Computed values

1. 2H-aluminum nitride, O–Ga defect pair (O_N–Ga_Al), charge 0, spin 1/2, about Cs symmetry, nucleus: N with 3 Al at 1.87 to 1.89 Å and 1 Ga at 1.96 Å, 1.96 Å from the atom with the most spin, mean of 2 alike: hybrid DFT (HSE06) (remark: this charge is never the stable one) p-projected spin magnetization within the atom's PAW sphere 0.029 electrons
2. amorphous oxide of In and Ga in the atomic ratio 1:2, Ga atom (neighbours O at 1.83, 1.89, 1.90 and 1.91 Å; H at 1.74 Å; nearest metal In at 2.90 Å; 1.74 Å from the defect) at interstitial H (charge -1; as H on metal; nearest metals Ga at 1.7 Å, In at 1.9 Å, In at 2.4 Å, Ga at 2.9 Å and Ga at 3.4 Å): DFT (r2SCAN) (remark: such values missed their lab check; a learned potential made the glass; usually not the lowest form at this charge) NQCC C_Q for Ga-71 18.5 MHz, quadrupole asymmetry parameter η 0.16
3. single Al adatom on Ta(110) with both in-plane lattice constants reduced by 1.5%: transition-state theory on PBEsol with r2SCAN+rVV10's prefactor (remark: not checked against measurements) hopping rate per path in the easiest direction at 25 °C 1.2e+07 s⁻¹, hopping rate per path in the easiest direction at 100 °C 1.6e+08 s⁻¹, hopping rate per path in the easiest direction at 250 °C 3e+09 s⁻¹, hopping rate per path in the easiest direction at 400 °C 1.6e+10 s⁻¹
4. InGaZnO4 in P2/m, Li on Zn's site next to Mg on Zn's site, Ga and Zn ordered in rows, charge 0, spin 1/2, about C1 symmetry, nucleus: Li with 4 O at 1.94 to 2.03 Å, part of the defect, 2.03 Å from the atom with the most spin: r2SCAN on HSE06 geometries contact hyperfine coupling to the lithium-7 nucleus -2.62 MHz, axial component b of the ⁷Li hyperfine tensor (A∥ = A_iso + 2b) 2.11 MHz, CQ(⁷Li) -0.12 MHz, atomic spin population (Voronoi partitioning) -0.005 electrons